Simulation summary

Pd6PtAu5 (No. 65); r2SCAN meta-GGA; mean imaginary dielectric constant ε₂ due to interband transitions at wavelengths of 800 to 2500 nm: 40